Simulation summary

| Formula | Case | Functional | Remark | Result |
|---|---|---|---|---|
| La substituting for Si at the Si(001)/SiO2 interface (graded model) | 1.69×10¹⁴ per cm² | DFT-HSE06 | a nearly equal site gives another shift; includes band bending; a lone dopant may differ; an idealized interface; this method failed its lab check | upward shift of the SiO2 band edges relative to silicon caused by the dopant -1.22 eV |
| N-terminated diamond(110) covered by Hf2Cu | - | DFT-r2SCAN | - | interfacial energy per unit area (γ_int) 3.87 J/m2 |
| interface between Mn and amorphous HfSiO4 | - | DFT-r2SCAN | a learned potential made the glass | separated-electrode WF 4.306 eV; unrelaxed W_sep 1.626 J/m2 |
| Pd(111) on top of Pd2Si(11−21) | - | r2SCAN+rVV10 | - | interfacial distance 1.81 Å |
| junction between GaAs and Al0.3125Ga0.6875As0.875Sb0.125, coherently strained to (110)-oriented GaAs | - | HSE06 + SOC | - | CBO (second layer relative to the first layer) 0.246 eV; VBO (first layer relative to the second layer) -0.065 eV; calculated band gap Eg of the first layer 1.304 eV; calculated band gap Eg of the second layer 1.485 eV |
| InAlP2(110) covered by WP2 | - | DFT-r2SCAN | - | interfacial energy per unit area (γ_int) 1.27 J/m2 |
| Hf2Au on BP(001) | - | r2SCAN with HSE06 band edges | this method failed its lab check | ΦBn 0.83 eV; ΦBp 1.12 eV |
| AlGaN2(0001) covered by TiAl2 | - | r2SCAN with HSE06 band edges | this method failed its lab check | ΦBn 1.03 eV; ΦBp 3.15 eV |